CHC(C)OH_ads on iridium (211) was studied in rev-vdW-DF2, where its shortest bond from adsorbate C to surface Ir equals 1.97 Å, its longest C-C bond length within the adsorbate equals 1.44 Å, its C-H bond length within the adsorbate equals 1.10 Å, its C-O bond length within the adsorbate equals 1.33 Å and its O-H bond length within the adsorbate equals 0.99 Å.
CH3C(CH2)CH2 on Al/Ir-terminated IrAl(110) was studied in rev-vdW-DF2, where its shortest bond from adsorbate C to surface Ir equals 2.17 Å and its longest C-C bond length within the adsorbate equals 1.51 Å.